SOGGA predicts that ordered Zr0.5Ti0.5SnSe (space group P4mm, no. 99) has a frequency of the lowest Γ-point optical mode (negative values denote imaginary frequencies) of 74.90 cm^-1.
DFT (LDA) gives ordered CrSeCl0.5I0.5 (space group Pmm2, no. 25) a net magnetic moment μ of 1.00 μ_B/atom.
DFT (r2SCAN) gives ordered PbMg0.5Zn0.5Se2 (space group Pm, no. 6) a theoretical smallest valence-to-conduction band gap at the same k-point of 2.189 eV.
BEEF-vdW predicts that SiTe2 (space group I4/mcm) (at 3 GPa) has a near-Fermi-level density of states (DOS, window half-width ≈ 0.2 eV) of 0.410 states/eV per atom.